Within LAK on r2SCAN geometries, an O atom (bonded to 2 In and 1 Ga; 3.26 Å from the defect) at an O vacancy (charge +2; the missing O was bonded to 3 In and 1 Ga; nearest metals In at 2.4 Å, In at 2.6 Å, Ga at 2.7 Å, In at 3.0 Å and Zn at 3.6 Å) in low-density a-InGaZnO$_4$ (ρ = 4.75 g/cm³) (remark: such values missed their lab check; a learned potential made the glass; the structure isn't a minimum in HSE06; includes a lasting rearrangement of the glass) is found to have a quadrupole coupling C_Q of ¹⁷O of 5.10 MHz.